Simulation summary

pair of neutral P and Re atoms in vacuum, state: lowest found, energy reference: free atoms by scalar-relativistic ωB97M-V (remark: not checked against measurements) => interaction energy (0.25 Å apart) 10424.4 eV, interaction energy (0.3 Å apart) 6644.9 eV, interaction energy (0.35 Å apart) 4450.8 eV, interaction energy (0.4 Å apart) 3092.0 eV, interaction energy (0.45 Å apart) 2189.8 eV, interaction energy (0.5 Å apart) 1574.6 eV
Al1 C1 V2 (P6_3/mmc), Ru diffusing by the vacancy mechanism, Al-site substitutional–vacancy pair, vacancy also on the Al site by PBEsol on r2SCAN geometries (remark: the same calculation in r2SCAN missed its lab check) => activation energy of diffusion at a fixed vacancy concentration 1.17 eV
gas-phase reaction Ti(OMe)4(PMe3) → Ti(OMe)4 + PMe3 by PBE0-D3(BJ) (remark: not checked against measurements) => bond dissociation enthalpy at 298 K 38.0 kJ/mol, reaction entropy at 298 K and 1 bar 167 J/(mol K)
monoclinic HfO2 (P21/c), Tc on Hf's site, net spin 1 μB at charge +2 and 2 μB at charge +1 by HISS (remark: such values missed their lab check) => relaxation energy (charge +2, from the geometry of charge +1) 1.01 eV, Huang Rhys factor (charge +2, from the geometry of charge +1) 24, effective phonon energy (charge +2, along the +2/+1 configuration coordinate) 35 meV, relaxation energy (charge +1, from the geometry of charge +2) 1.10 eV, Huang Rhys factor (charge +1, from the geometry of charge +2) 27, effective phonon energy (charge +1, along the +2/+1 configuration coordinate) 35 meV
bare Si(100), with buckled dimers (p(2×2)), Cl atom (bonded to Si) of intact adsorbed SiMe2Cl2, coverage 0.85 per nm² by PBEsol ΔSCF on r2SCAN+rVV10 geometries (remark: not checked against measurements; at best metastable, as a reacted form is lower) => core-level Cl 2p3/2 binding-energy shift (relative to Cl bonded to Si in gaseous SiMe2Cl2) -0.21 eV
aqueous cleavage of the In-O bond of In(OH)2(H2O)-OZn(OH)(H2O)2 (a cluster model of an oxide of In, Ga, Zn or Sn, such as IGZO or ITO) by water, +3 explicit H2O, pure H2O, hydrolysis by LC-ωPBE-D3(BJ)/SMD//B3LYP-D4 (remark: this method missed its lab check; the metal has fewer neighbors than in many solids, so may react far more easily than its film; the metal may hold too few waters; ωB97M-V's barriers on metals are below measured ones; forms with a further bridge, which can be much lower, were left out) => Gibbs energy barrier at 25 °C (largest rise from the reactants or any minimum reached first) 39.8 kJ/mol, log10 of the Eyring rate per bond in s⁻¹ (25 °C, in pure water) 5.8
tetragonal MgF2, Ge_Mg by HSE => highest stable charge 2 e, lowest stable charge -1 e
CF2C(O)CC(CF3)O* dissociation into CC(CF3)O* and CF2CO* on Rh(211) by r2SCAN+rVV10//rev-vdW-DF2 (remark: not checked against measurements; the slab's lower magnetic state isn't used) => reaction energy (each species adsorbed separately) -0.94 eV
InO⁻ + Cl dissociation channel of electron attachment to an isolated InOCl molecule by r2SCAN-D4//ωB97X-D3(BJ) (remark: not checked against measurements) => thermochemical threshold energy at 0 K 1.08 eV
clean RuAl(110), surface Ru atom (bonded to 6 Al and 4 Ru, and to Si of the adsorbate; 0.1 Å above the adsorbate-free surface's top heavy atom) beside intact adsorbed SiH3, areal coverage of 1.00 per square nanometer by RPBE ΔSCF on r2SCAN+rVV10 geometries (remark: its lab check passed, but had no case like this; partly dissociated, with a bond stretched by over 18%; its calibration, in a metal, may not carry over; at best metastable, as a reacted form is lower) => core-level Ru 3d5/2 binding energy (from the Fermi level, calibrated to one measured line) 278.84 eV
CH2C(CH)OH adsorbed on Ru(0001) by RPBE//rev-vdW-DF2 (remark: the same calculation in rev-vdW-DF2 missed its lab check) => formation energy (against CH4(g), H2O(g) and H2(g)) 3.98 eV
wurtzite AlN with 18.8% Zn on the cation sublattice compensated by V_N on 6.25% of N sites, cell and ions relaxed to zero stress, single Al39Zn9N45 SQS cell by r²SCAN (remark: the same calculation in r2SCAN+rVV10 missed its lab check) => electromechanical coupling kt² 6.5 %